[HSE06] LiAlGeS4 (I-4): theoretical minimum direct band gap = 4.18 eV, theoretical SOC-corrected band gap = 3.74 eV
[r2SCAN+rVV10] CsCuSe4 (P212121): bulk modulus K = 19 GPa
[r2SCAN0] Sr6ZrO8 (Fm-3m): formation energy per atom = -3.17 eV atom⁻¹
[r2SCAN] yttrium dodecaboride (Fm-3m): bulk modulus K = 223 GPa
[RPBE] (0001)-oriented WRu3 surface (P-6m2): nitrogen adsorption energy calculated with the RPBE functional = -0.90 eV
[r2SCAN] pyrochlore bismuth stannate: ρ_calc = 8.49 g/cm^3, ΔE vs. competing phases = 21 meV atom⁻¹, E_coh = 4.39 eV atom⁻¹
[HSE06] Sr2EuSbO6 (P21/c): theoretical E_g = 3.64 eV
[r2SCAN+U] Mg2CoTa2O8 (C2/c): bulk modulus K = 156 GPa
[r2SCAN+rVV10] Sc5AsSe4 (Immm): modulus of rigidity = 50 GPa, Young's modulus = 128 GPa
[r2SCAN] (100)-oriented RhAlGe surface (P21/m): work function Φ = 4.60 eV
[G0W0 with spin-orbit coupling] AgMg2AlTe4 (I-42m): theoretical E_g = 2.99 eV
[DD-r2SCANH with spin-orbit coupling] MgZnSi2Sb4 (I-4): DD-r2SCANH minimum direct gap minus fundamental gap = 0.09 eV
[r2SCAN+rVV10] m-tantalum trisulfide: ρ_calc = 6.14 g/cm^3, ΔE vs. competing phases = -58 meV atom⁻¹, E_coh = 5.36 eV atom⁻¹, DOS at the Fermi level = 0.10 per eV per atom [observed: density = 6.2 g/cm³ (monoclinic, X-ray diffraction)]
[r2SCAN+rVV10] KCd4Ga5S12 (P1): bulk modulus K = 39 GPa
[r2SCAN+U] Sr16Ni15RuO48 (P1): volume per atom = 12.2 Å3/atom
[r2SCAN] Ba24NiHf5O36 (P-3): volume per atom = 18.1 Å3/atom
[r2SCAN] Y5CuS4 (C2/m): modulus of rigidity = 51 GPa, Young's modulus = 128 GPa
[the study of doping limits (r2SCAN, against HSE06's band edges)] LaTiSbO6 (P312): n-type doping limit (E_CBM − E_F) = 1.19 eV, VBM-referenced Fermi energy at the hole-doping limit = 3.09 eV
[G₀W₀@r2SCAN] CdZn2S3 (Cc): theoretical electronic energy gap E_g in the G0W0 approximation = 3.15 eV
[r2SCAN] Ni3CuO (Pm-3m): ρ_calc = 8.09 g/cm^3, ΔE vs. competing phases = 313 meV atom⁻¹, E_coh = 4.29 eV atom⁻¹, DOS at the Fermi level = 0.52 per eV per atom
[r2SCAN+rVV10] Cu2Al2TeS3 (C2), (110) surface: surface energy per unit area = 0.65 J m-2
[the study of doping limits (r2SCAN+rVV10, against HSE06's band edges)] Ba2H2S (P-3m1): n-type doping limit (E_CBM − E_F) = 0.01 eV, VBM-referenced Fermi energy at the hole-doping limit = 2.35 eV
[r2SCAN+rVV10] Cd2Ge2SbAs3 (C2): volume per atom = 26.4 Å3/atom
[r2SCAN+rVV10] (101)-oriented ZnInGaSe4 surface (I-4): surface energy per unit area = 0.69 J m-2
[r2SCAN+U] SrV3O7 (Pmmn): formation energy per atom = -2.72 eV atom⁻¹
[HSE06] ErBiO3 (R3c) (remark: 4f levels left out): theoretical E_g = 4.26 eV
[r2SCAN] ZrCo7Pd24 (Pm-3m): bulk modulus K = 177 GPa
[r2SCAN] (114)-oriented Pt4Cu3Sb surface (I4/mmm): work function Φ = 5.00 eV
[r2SCAN+rVV10] RuZnB (Fddd): net magnetization = 0.00 μ_B/atom
[HSE06] AgCu3Al4Te8 (P1): theoretical E_g = 2.19 eV
[RPBE] Pd3Se4 (R-3m), (0001) surface, slab: large (remark: relaxed again to a volume 11% larger than its try's): DFT-RPBE OH adsorption energy = 0.88 eV, DFT-RPBE OOH adsorption energy = 4.10 eV, E_ads(OH) − E_ads(OOH) (RPBE) = -3.217 eV
[r2SCAN] CuZnGaSe3 (C222): volume per atom = 22.1 Å3/atom